First-principles data

1. Sc<sub>7</sub>Te in Cmcm: r2SCAN+rVV10 density of states within about 0.4 eV of the Fermi level 1.190 states/eV per atom